{"compound": "TaLiO2", "space_group": "P6_3/mmc", "method": "hybrid DFT (HSE06)", "calculated energy band gap [eV]": 2.6}